According to PBE0-D3(BJ)/SMD//B3LYP-D4, the aqueous oxidation of the Ge-Ge bond of GeH3-GeH3 (a cluster model of germanium) by peracetic acid (3 further explicit waters, etchant at 1 mol/L, one-step oxidation) (remark: this method missed its lab check) has a ΔGTS relative to separated reactants, 2 Ge-O bond formations, Ge-Ge scission, O-O scission and H transfer, 25 °C of 132.7 kJ mol⁻¹.
At the optB88-vdW//rev-vdW-DF2 level, Si3H8* → SiH3SiH2SiH2* + H* on Co/Si-terminated CoSi(100) with 4.3 preadsorbed PF3 per nm² (1.17 nm² cell) (remark: the same calculation in rev-vdW-DF2 missed its lab check on clean surfaces' barriers; the clean surface's value is doubtful) shows a ΔETS relative to the clean surface (gas-phase reference for both) of 1.86 eV.
At the r2SCAN molecular dynamics level, the recoil ejection of SiF3 from the surface of HF-modified H-Si(110) (originally one H on each top Si, 4.8 HF/nm² added) (kick along the outward normal to the group SiF3 as a whole, which has 1 Si-Si bond to the surface and whose Si lies 1.43 Å below the highest atom, 1.25 nm² cell at 0 K, one trajectory after a recoil of 5.905 eV) shows a sum of the sphere-projected local magnetic moments on the SiF3 at 14.8 fs of 0.00 μ_B, a sum of the sphere-projected local magnetic moments on the SiF3 at 29.8 fs of 0.00 μ_B, a sum of the sphere-projected local magnetic moments on the SiF3 at 46.3 fs of 0.00 μ_B, a sum of the sphere-projected local magnetic moments on the SiF3 at 65.8 fs of 0.00 μ_B, a sum of the sphere-projected local magnetic moments on the SiF3 at 91.3 fs of 0.00 μ_B and a sum of the sphere-projected local magnetic moments on the SiF3 at 125.8 fs of 0.00 μ_B.
At the ωB97X-D3(BJ) level, the transition state of the gas-phase protolysis TaCl5 + HBr → TaBrCl4 + HCl (singlet path) shows an interatomic distance R(Ta-Cl) of the cleaving bond of 2.54 Å, a Ta–Cl Mayer BO (bond being broken) of 0.63, an interatomic distance R(H-Br) of the cleaving bond of 1.66 Å, a H–Br Mayer BO (bond being broken) of 0.50, a forming Ta–Br bond length of 2.72 Å and a Mayer bond order of the forming Ta-Br bond of 0.57.
According to LAK on r2SCAN geometries, an H atom (of a hydroxyl; nearest O at 0.976 and 2.02 Å; its O has In at 2.20 Å (which has 4 O), Zn at 2.30 Å (5 O), In at 2.37 Å (6 O)) at interstitial H (charge -1; as a hydroxyl; nearest metals Ga at 2.7 Å, Zn at 2.7 Å, In at 2.8 Å, In at 3.0 Å and In at 3.2 Å) in amorphous In-Ga-Zn-O (In:Ga:Zn = 10:1:1) (remark: such values missed their lab check, which had only other elements; a learned potential made the glass; it may ionize in a larger cell; metals trap two of the electrons, and in HSE06 such forms are almost never as stable as charge +1; includes a lasting rearrangement of the glass) has a C_Q (e²qQ/h) of ²H of 0.265 MHz and a ηQ of 0.02.
At the LAK on r2SCAN geometries level, an O atom (bonded to 2 Ga and 1 Zn; 2.78 Å from the defect) at interstitial H (charge -1; as a hydroxyl; nearest metals Zn at 2.3 Å, Zn at 2.5 Å, Zn at 2.5 Å, Zn at 2.6 Å and Ga at 2.9 Å) in amorphous In-Ga-Zn-O (In:Ga:Zn = 1:1:4) (remark: such values missed their lab check; a learned potential made the glass; it may ionize in a larger cell; metals trap two of the electrons, and in HSE06 such forms are almost never as stable as charge +1; includes a lasting rearrangement of the glass) shows a ¹⁷O quadrupole coupling C_Q (eQV_zz/h) of 5.10 MHz.
At the rev-vdW-DF2 level, the reaction CH3CH2OH* → CH3CH2O* + H* on Rh(111) precovered with 9.9 F per nm² (1.01 nm² cell) (remark: the barrier may be too high, as the path starts above the reactants' lowest state) shows an O-H bond length in the transition state (breaking bond) of 1.64 Å, a magnitude of the imaginary frequency at the transition state in the rigid-slab approximation of 631 cm-1, a Bader charge on the adsorbate in the transition state (net) of -0.04 e and a ΔE_ZPE‡ for the forward reaction of -0.23 eV.
At the r2SCAN-D4//ωB97X-D3(BJ) level, the gas-phase dissociative electron attachment e⁻ + TiCl3(dmae) → TiCl2(dmae)⁻ + Cl (dmae: 2-dimethylaminoethoxo) (remark: not checked against measurements) shows a thermodynamic threshold energy at 0 K of 3.27 eV.